Computed values

crystal  space group  method  result
Ba₂Sr₆Pd  Fm3̄m, No. 225  r²SCAN  mean Ba Bader volume 53.7 Å3; mean Sr Bader volume 51.2 Å3; mean Pd Bader volume 61.1 Å3
Cu₁₅ZnAl₄  P4/mmm, No. 123  r²SCAN  mean Cu Bader volume 13.4 Å3; mean Zn Bader volume 11.7 Å3; mean Al Bader volume 7.2 Å3
Mg2NiRhSb2  Ibam  r²SCAN  mean Mg Bader volume 6.3 Å3; mean Ni Bader volume 15.4 Å3; mean Rh Bader volume 21.3 Å3; mean Sb Bader volume 32.0 Å3
Ag₂In  Cmcm, No. 63  r²SCAN  mean Ag Bader volume 18.7 Å3; mean In Bader volume 19.4 Å3
Ni₃Zn₅  Cmmm, No. 65  r²SCAN  mean Ni Bader volume 12.5 Å3; mean Zn Bader volume 11.9 Å3
Li2BaSi  Pmmn  r²SCAN  mean Li Bader volume 4.1 Å3; mean Ba Bader volume 33.5 Å3; mean Si Bader volume 57.2 Å3
LaUPu₂O₈  Pmmm, No. 47  r²SCAN+U  mean La Bader volume 17.1 Å3; mean U Bader volume 14.8 Å3; mean Pu Bader volume 15.6 Å3; mean O Bader volume 12.5 Å3
K₃Ce₃HfS₈  R3̄m, No. 166  r²SCAN+rVV10  mean K Bader volume 21.5 Å3; mean Ce Bader volume 20.6 Å3; mean Hf Bader volume 12.6 Å3; mean S Bader volume 34.1 Å3
Ti₃Cu₄Al₂  P3̄m1, No. 164  r²SCAN  mean Ti Bader volume 11.2 Å3; mean Cu Bader volume 17.3 Å3; mean Al Bader volume 11.2 Å3
Ag₂Au₈Al  C2/m, No. 12  r²SCAN  mean Ag Bader volume 15.6 Å3; mean Au Bader volume 18.8 Å3; mean Al Bader volume 7.8 Å3
Pt₇CuGe₂  I4/mmm, No. 139  r²SCAN  mean Pt Bader volume 18.0 Å3; mean Cu Bader volume 10.3 Å3; mean Ge Bader volume 10.9 Å3
CsLuNb₆Cl₁₈  P3̄1c, No. 163  r²SCAN  mean Cs Bader volume 41.2 Å3; mean Lu Bader volume 13.6 Å3; mean Nb Bader volume 13.8 Å3; mean Cl Bader volume 27.9 Å3